{"formula": "cubic ZnS", "case": "missing Zn atom", "xc": "r2SCAN", "metastable E(0/-1) - E_VBM [eV]": 0.26, "metastable E(-1/-2) - E_VBM [eV]": 0.61}
{"formula": "celestine (SrSO4)", "sg": "Pnma", "case": "interstitial Cu", "xc": "HSE06", "remark": "further charges may be stable", "E(+2/+1) - E_VBM [eV]": 1.69, "E_CBM - E(+2/+1) [eV]": 6.41, "E(+1/-1) - E_VBM [eV]": 5.39, "E_CBM - E(+1/-1) [eV]": 2.70}
{"formula": "W2N3", "sg": "P63/mmc", "case": "(0001) surface, ending in N over W", "xc": "r²SCAN+rVV10", "perpendicular relaxation of the outermost nitrogen atoms away from the slab's central plane [Å]": 0.00}
{"formula": "Cs₂PtC₂", "sg": "P3̄m1", "case": "C-site B", "xc": "r²SCAN with HSE06 band edges", "remark": "further charges may be stable", "unpaired-electron count n_unp at a net charge of 0": 1, "unpaired-electron count n_unp at a net charge of -1": 0.00}
{"formula": "CuMg₂AlSe₄", "sg": "I4̄2m", "case": "Se-site F", "xc": "r²SCAN with HSE06 band edges", "unpaired-electron count n_unp at a net charge of +1": 0.00, "unpaired-electron count n_unp at a net charge of 0": 1, "unpaired-electron count n_unp at a net charge of -1": 0.00}
{"formula": "Zr₂NbZn(100) surface", "sg": "P4/mmm", "case": "2 Zr termination above NbZn", "xc": "r2SCAN", "vacuum work function [eV]": 3.4}
{"formula": "ordered CdTe₀.₇₅Se₀.₂₅", "sg": "P4̄3m", "case": "Cd vacancy diffusion, ion charge: 2, path: the easiest", "xc": "r²SCAN+rVV10 on a learned potential's paths", "activation energy for migration [eV]": 0.86}
{"formula": "GeAs₂Te₄(101̄10) surface", "sg": "R3̄m", "case": "Te termination above As, from the bulk band edges", "xc": "r²SCAN+rVV10", "IP [eV]": 4.5}
{"formula": "C₁₂H₉I₂N₃Pb(201̄) surface", "sg": "Cc", "case": "H termination above H and C₂HI, from the bulk band edges", "xc": "HSE06", "EA [eV]": 3.3}
{"formula": "Bi₆ZnO₇(PO₄)₂", "sg": "C2", "case": "O-site N, Wyck. 4c, x/a = 0.18, y/b = 0.69, z/c = 0.85", "xc": "r²SCAN with HSE06 band edges", "PL band width W(300 K) for electron capture by the 0 state [eV]": 0.64}
{"formula": "ordered Ba₀.₅Sr₀.₅AgTeF", "sg": "P4mm", "case": "H interstitial", "xc": "r²SCAN with HSE06 band edges", "E(+1/-1) - E_VBM [eV]": 1.14, "E_CBM - E(+1/-1) [eV]": 1.14}
{"formula": "Er₂ReB₆(100) surface", "sg": "Pbam", "case": "B termination above a half layer of B and Er", "xc": "r2SCAN", "perpendicular relaxation of the outermost boron atoms away from the slab's central plane [Å]": -0.33}